Computed values

DFT-r2SCAN run on Pt7GaGe2Bi2 (#139) finished: electrons per atom (filled shells, Pt 5d) = 9.0, band centre from the Fermi level (filled shells, Pt 5d) = -3.25 eV, electrons per atom (filled shells, Ga 4s) = 1.2, band centre from the Fermi level (filled shells, Ga 4s) = -6.95 eV, electrons per atom (filled shells, Ga 4p) = 2.2, band centre from the Fermi level (filled shells, Ga 4p) = -4.55 eV
DFT-r2SCAN run on La12ScCo7 (#148) finished: electrons per atom (filled shells, Co 3d) = 8.0, band centre from the Fermi level (filled shells, Co 3d) = -1.66 eV
DFT-r2SCAN run on Y6C3OS2 (#12) finished: electrons per atom (filled shells, Y 4d) = 1.7, band centre from the Fermi level (filled shells, Y 4d) = -2.40 eV, electrons per atom (filled shells, C 2p) = 3.4, band centre from the Fermi level (filled shells, C 2p) = -1.04 eV, electrons per atom (filled shells, O 2p) = 5.0, band centre from the Fermi level (filled shells, O 2p) = -3.69 eV
DFT-r2SCAN run on ScTiRhPt (F-43m) finished: electrons per atom (filled shells, Sc 3d) = 1.8, band centre from the Fermi level (filled shells, Sc 3d) = -3.23 eV, electrons per atom (filled shells, Ti 3d) = 2.8, band centre from the Fermi level (filled shells, Ti 3d) = -2.57 eV, electrons per atom (filled shells, Rh 4d) = 8.4, band centre from the Fermi level (filled shells, Rh 4d) = -3.03 eV
DFT-r2SCAN run on Rb2PdTe3O12 (R-3m) finished: electrons per atom (filled shells, Rb 4p) = 6.0, band centre from the valence band top (filled shells, Rb 4p) = -8.72 eV, electrons per atom (filled shells, Pd 4d) = 7.8, band centre from the valence band top (filled shells, Pd 4d) = -3.67 eV, electrons per atom (filled shells, Te 5s) = 0.7, band centre from the valence band top (filled shells, Te 5s) = -10.27 eV
DFT-r2SCAN run on Tl2PbO4 (#227) finished: electrons per atom (filled shells, Tl 6s) = 0.8, band centre from the valence band top (filled shells, Tl 6s) = -5.95 eV, electrons per atom (filled shells, Tl 6p) = 0.8, band centre from the valence band top (filled shells, Tl 6p) = -3.59 eV, electrons per atom (filled shells, Pb 6s) = 1.8, band centre from the valence band top (filled shells, Pb 6s) = -6.19 eV
r2SCAN+rVV10 run on C28H26N4O6 (#2) finished: electrons per atom (filled shells, C 2p) = 2.7, band centre from the valence band top (filled shells, C 2p) = -4.99 eV, electrons per atom (filled shells, H 1s) = 0.6, band centre from the valence band top (filled shells, H 1s) = -6.63 eV, electrons per atom (filled shells, O 2p) = 4.7, band centre from the valence band top (filled shells, O 2p) = -3.62 eV
DFT-r2SCAN run on Cu2AlGeS4 (I-42m) finished: electrons per atom (filled shells, S 3p) = 4.7, band centre from the Fermi level (filled shells, S 3p) = -4.65 eV
DFT-r2SCAN run on SrRuVO6 (#143) finished: electrons per atom (filled shells, Ru 4d) = 5.5, band centre from the valence band top (filled shells, Ru 4d) = -4.23 eV, electrons per atom (filled shells, V 3d) = 2.8, band centre from the valence band top (filled shells, V 3d) = -4.27 eV, electrons per atom (filled shells, O 2p) = 4.8, band centre from the valence band top (filled shells, O 2p) = -3.21 eV
DFT-r2SCAN run on ZrReSi2 (#55) finished: electrons per atom (filled shells, Zr 4d) = 3.2, band centre from the Fermi level (filled shells, Zr 4d) = -2.90 eV, electrons per atom (filled shells, Re 5d) = 6.2, band centre from the Fermi level (filled shells, Re 5d) = -3.18 eV, electrons per atom (filled shells, Si 3p) = 2.8, band centre from the Fermi level (filled shells, Si 3p) = -4.08 eV
DFT-r2SCAN run on MoNiGe (#62) finished: electrons per atom (filled shells, Mo 4d) = 5.4, band centre from the Fermi level (filled shells, Mo 4d) = -2.83 eV, electrons per atom (filled shells, Ni 3d) = 8.9, band centre from the Fermi level (filled shells, Ni 3d) = -2.41 eV, electrons per atom (filled shells, Ge 4s) = 1.3, band centre from the Fermi level (filled shells, Ge 4s) = -10.23 eV
r2SCAN+rVV10 run on K3NdTm2S6 (#12) finished: electrons per atom (filled shells, K 3p) = 6.0, band centre from the valence band top (filled shells, K 3p) = -12.74 eV, electrons per atom (filled shells, Nd 5d) = 1.8, electrons per atom (filled shells, Tm 5d) = 1.8, electrons per atom (filled shells, S 3p) = 4.9, band centre from the valence band top (filled shells, S 3p) = -1.45 eV
r2SCAN+U run on RbCu2SnF8 (P-1) finished: electrons per atom (filled shells, Rb 4p) = 6.0, band centre from the Fermi level (filled shells, Rb 4p) = -10.50 eV, electrons per atom (filled shells, Cu 3d) = 9.5, band centre from the Fermi level (filled shells, Cu 3d) = -2.98 eV, electrons per atom (filled shells, Sn 5s) = 0.5, band centre from the Fermi level (filled shells, Sn 5s) = -9.92 eV
r2SCAN+rVV10 run on BaSb2As (#12) finished: electrons per atom (filled shells, As 4s) = 1.7, band centre from the Fermi level (filled shells, As 4s) = -11.41 eV, electrons per atom (filled shells, As 4p) = 3.5, band centre from the Fermi level (filled shells, As 4p) = -3.76 eV
r2SCAN+rVV10 run on Cs6AuH5 (C2/m) finished: electrons per atom (filled shells, Cs 5p) = 6.0, band centre from the valence band top (filled shells, Cs 5p) = -8.40 eV, electrons per atom (filled shells, Au 5d) = 9.9, band centre from the valence band top (filled shells, Au 5d) = -2.39 eV, electrons per atom (filled shells, H 1s) = 1.6, band centre from the valence band top (filled shells, H 1s) = -0.56 eV
DFT-r2SCAN run on MgPd2Au (#225) finished: electrons per atom (filled shells, Pd 4d) = 9.6, band centre from the Fermi level (filled shells, Pd 4d) = -2.65 eV, electrons per atom (filled shells, Au 5d) = 9.8, band centre from the Fermi level (filled shells, Au 5d) = -4.35 eV
DFT-r2SCAN run on Tl4WO5 (#87) finished: electrons per atom (filled shells, Tl 6s) = 1.7, band centre from the valence band top (filled shells, Tl 6s) = -3.75 eV, electrons per atom (filled shells, Tl 6p) = 0.8, band centre from the valence band top (filled shells, Tl 6p) = -3.46 eV, electrons per atom (filled shells, W 5d) = 3.1, band centre from the valence band top (filled shells, W 5d) = -4.91 eV
r2SCAN+U run on RbFe3(SeO4)2(OH)6 (#166) finished: electrons per atom (filled shells, Rb 4p) = 6.0, band centre from the valence band top (filled shells, Rb 4p) = -8.24 eV, electrons per atom (filled shells, Fe 3d) = 5.6, band centre from the valence band top (filled shells, Fe 3d) = -6.08 eV, electrons per atom (filled shells, H 1s) = 0.3, band centre from the valence band top (filled shells, H 1s) = -6.11 eV
DFT-r2SCAN run on Ti8Al4C3O (#164) finished: electrons per atom (filled shells, Ti 3d) = 2.8, band centre from the Fermi level (filled shells, Ti 3d) = -2.14 eV, electrons per atom (filled shells, Al 3p) = 2.4, band centre from the Fermi level (filled shells, Al 3p) = -2.69 eV, electrons per atom (filled shells, C 2p) = 3.3, band centre from the Fermi level (filled shells, C 2p) = -3.42 eV
DFT-r2SCAN run on La4NiPd (#124) finished: electrons per atom (filled shells, La 5d) = 2.3, band centre from the Fermi level (filled shells, La 5d) = -1.39 eV, electrons per atom (filled shells, La 4f) = 0.1, band centre from the Fermi level (filled shells, La 4f) = -1.36 eV, electrons per atom (filled shells, Ni 3d) = 8.8, band centre from the Fermi level (filled shells, Ni 3d) = -1.90 eV
DFT-r2SCAN run on La2Cu3InSn4 (#115) finished: electrons per atom (filled shells, In 5s) = 1.0, band centre from the Fermi level (filled shells, In 5s) = -7.04 eV, electrons per atom (filled shells, In 5p) = 2.1, band centre from the Fermi level (filled shells, In 5p) = -4.31 eV, electrons per atom (filled shells, Sn 5s) = 1.4, band centre from the Fermi level (filled shells, Sn 5s) = -7.95 eV
DFT-r2SCAN run on Y2PdAl6Si4 (#166) finished: electrons per atom (filled shells, Si 3p) = 3.2, band centre from the Fermi level (filled shells, Si 3p) = -3.36 eV
DFT-r2SCAN run on GdThPd2 (Amm2) finished: electrons per atom (filled shells, Gd 5d) = 2.0, band centre from the Fermi level (filled shells, Gd 5d) = -2.18 eV, electrons per atom (filled shells, Gd 4f) = 7.0, band centre from the Fermi level (filled shells, Gd 4f) = -5.54 eV, electrons per atom (filled shells, Th 6d) = 2.8, band centre from the Fermi level (filled shells, Th 6d) = -2.40 eV
DFT-r2SCAN run on MoCo5Ga4 (P4/mmm) finished: electrons per atom (filled shells, Mo 4d) = 5.3, band centre from the Fermi level (filled shells, Mo 4d) = -2.98 eV, electrons per atom (filled shells, Co 3d) = 7.9, band centre from the Fermi level (filled shells, Co 3d) = -2.26 eV, electrons per atom (filled shells, Ga 4s) = 1.1, band centre from the Fermi level (filled shells, Ga 4s) = -7.94 eV
DFT-r2SCAN run on Ca2Ni4Ga3Ge (#115) finished: electrons per atom (filled shells, Ge 4s) = 1.5, band centre from the Fermi level (filled shells, Ge 4s) = -8.85 eV, electrons per atom (filled shells, Ge 4p) = 3.2, band centre from the Fermi level (filled shells, Ge 4p) = -3.37 eV
DFT-r2SCAN run on Ti4Nb2In3C3 (C2/c) finished: electrons per atom (filled shells, Ti 3d) = 2.8, band centre from the Fermi level (filled shells, Ti 3d) = -2.44 eV, electrons per atom (filled shells, Nb 4d) = 4.1, band centre from the Fermi level (filled shells, Nb 4d) = -3.08 eV, electrons per atom (filled shells, In 5s) = 1.1, band centre from the Fermi level (filled shells, In 5s) = -5.72 eV
r2SCAN+U run on Ra2CrNpO6 (#225) finished: electrons per atom (filled shells, Cr 3d) = 4.1, band centre from the valence band top (filled shells, Cr 3d) = -2.60 eV, electrons per atom (filled shells, Np 6d) = 1.8, band centre from the valence band top (filled shells, Np 6d) = -4.15 eV, electrons per atom (filled shells, Np 5f) = 3.7, band centre from the valence band top (filled shells, Np 5f) = -1.96 eV
DFT-r2SCAN run on Cu2TiS3 (#9) finished: electrons per atom (filled shells, Cu 3d) = 9.7, band centre from the valence band top (filled shells, Cu 3d) = -2.06 eV, electrons per atom (filled shells, Ti 3d) = 2.6, band centre from the valence band top (filled shells, Ti 3d) = -2.82 eV, electrons per atom (filled shells, S 3p) = 4.8, band centre from the valence band top (filled shells, S 3p) = -3.92 eV
DFT-r2SCAN run on GaTiTaO6 (P42nm) finished: electrons per atom (filled shells, Ta 5d) = 2.2, band centre from the valence band top (filled shells, Ta 5d) = -4.13 eV, electrons per atom (filled shells, O 2p) = 4.9, band centre from the valence band top (filled shells, O 2p) = -2.79 eV
DFT-r2SCAN run on Zr6SnTe (#200) finished: electrons per atom (filled shells, Te 5s) = 1.6, band centre from the Fermi level (filled shells, Te 5s) = -12.97 eV, electrons per atom (filled shells, Te 5p) = 4.2, band centre from the Fermi level (filled shells, Te 5p) = -5.05 eV
DFT-r2SCAN run on Cr3Si-type Ti3Pt finished: electrons per atom (filled shells, Ti 3d) = 2.9, band centre from the Fermi level (filled shells, Ti 3d) = -1.46 eV, electrons per atom (filled shells, Pt 5d) = 8.8, band centre from the Fermi level (filled shells, Pt 5d) = -4.16 eV
r2SCAN+U run on NiIn2TiO6 (#146) finished: electrons per atom (filled shells, Ti 3d) = 1.9, band centre from the valence band top (filled shells, Ti 3d) = -3.29 eV, electrons per atom (filled shells, O 2p) = 5.0, band centre from the valence band top (filled shells, O 2p) = -2.46 eV